Simulation summary

At the GGA-PBE level, GaN5Sc4 (R-3m, No. 166) shows a CBM effective mass of 0.32 m₀.

According to r2SCAN meta-GGA, cubic barium stannate (+1% uniaxial strain along [001], other dimensions held) has a CBM effective mass of 0.19 m₀. In experiments on BaSnO3 (cubic perovskite, Pm-3m), the electron mass is 0.36 m_e (film, 7.6e+20 carriers per cm³, degenerate n-type).

According to mBJ, OOsSn (Pmn21, No. 31) has a CBM effective mass of 0.72 m₀.

At the PBEsol+D3 level, gallium phosphide (+2.4% biaxial strain in the (001) plane, other dimensions held) shows a CBM effective mass of 0.08 m₀. In experiments on unstrained GaP (F-43m), the electron mass is 0.35 m_e (298 K).

According to r2SCAN meta-GGA, calcite-type manganese carbonate (-1% biaxial strain in the (10-10) plane) has a CBM effective mass of 1.33 m₀.

At the SCAN level, K4P2Zn (R-3m, No. 166) (+4.5% shear strain between [0001] and [1-100]) shows a CBM effective mass of 0.29 m₀.

According to DFT-LDA, tetragonal zirconia has a CBM effective mass of 0.71 m₀.

At the GGA-PBEsol level, magnesium oxide (R-3m, No. 166) (+1% biaxial strain in the (0001) plane) shows a CBM effective mass of 0.39 m₀.

According to AM05, Sn2GeSiO8 (Cmm2) (+2% biaxial strain in the (001) plane) has a CBM effective mass of 0.19 m₀.

According to GGA-PBE, MgO2Zn (P3m1, No. 156) (-1.5% biaxial strain in the (0001) plane) has a CBM effective mass of 0.28 m₀.

At the GGA-PBEsol level, a 2D slab of Se3TeW2 (remark: doubtful) shows a CBM effective mass of 0.48 m₀.

According to r2SCAN+rVV10, Ca3O9Sn2Zr (Cmmm, No. 65) has a CBM effective mass of 0.33 m₀.